Computed values

Ag on the Al site at the Σ3 (112)[11̄0] symmetric tilt grain boundary of CsCl-type NiAl, solute coverage of 1.24 nm⁻² by r2SCAN => shortest Ag-Al distance 2.50 Å, shortest Ag-Ni distance 2.57 Å, Bader charge of the Ag solute -0.64 e, expansion normal to the boundary, relative to the clean one 0.02 Å